Computed values

MgAgScSe3 (Cm) by r2SCAN0 -> calculated band gap 3.62 eV
Ge1 N8 Si2 Sn3 (Cm), at 10 GPa by vdW-DF-cx -> electron effective mass 0.30 m_e
Hf8 Ni1 Pd1 (P4/mmm) by r²SCAN -> volume 20.1 Å³/atom
C2 In1 Pb1 Sc4 (P-6m2) by HSE06 -> elastic constant C33 203.2 GPa, elastic constant C44 55.85 GPa, Poisson's ratio (Hill average) 0.217, longitudinal speed of sound in a polycrystal 5.585 km/s, transverse speed of sound in a polycrystal 3.356 km/s, elastic Debye temperature 417.1 K
post-perovskite CaRhO3 by vdW-DF-cx -> magnetic moment 0.18 μB/atom
ordered Sn0.1875Si0.8125 (R3m) by PET-OMat-S (machine-learned potential) -> volume 23.0 Å³/atom
Y3TiO6 (R3) by PBEsol -> formation energy -3.38 eV/atom
In1 Mn5 (Cmmm) by PBEsol -> lattice constant a 3.832 Å, lattice constant b 10.08 Å, lattice constant c 3.824 Å, density 8.758 g/cm³, mean distance to the nearest neighbour 2.416 Å, shortest distance from Mn to its first shell of neighbours 2.277 Å
MnCo7 (P4/mmm) by SevenNet-l3i5 (machine-learned potential) -> shear modulus (Hill average) 89.30 GPa, Young's modulus (Hill average) 224.5 GPa, highest zone-centre vibration of the computed cell 305.9 cm⁻¹, Poisson's ratio (Hill average) 0.257, longitudinal speed of sound in a polycrystal 5.404 km/s, transverse speed of sound in a polycrystal 3.091 km/s
SrMgAg2In2 (P-3m1) by TM -> density of states within about 0.2 eV of the Fermi level 0.428 states/eV per atom
P3 S2 Se4 Sn6 (C2/m) by rev-vdW-DF2 -> calculated band gap 0.00 eV
Ag1 Al3 Cu3 (P1), P1 order with 42% unlike pairs by vdW-DF2 -> density of states within about 0.4 eV of the Fermi level 0.302 states/eV per atom
Cd1 Cu2 Se3 Sn1 Te1 (Aem2) by r²SCAN -> calculated band gap 0.00 eV
Ba2NiO3F (P4/nmm) by PET-OMat-S (machine-learned potential) -> volume 16.2 Å³/atom
Cl6 K1 Na1 U1 (Cm) by PBEsol+SOC -> largest spin moment on one atom 1.590 μB, largest orbital moment on one atom, in size 3.142 μB
hexagonal vanadium disilicide, +1% biaxial strain in the (11-20) plane by WC -> density of states within about 0.2 eV of the Fermi level 0.596 states/eV per atom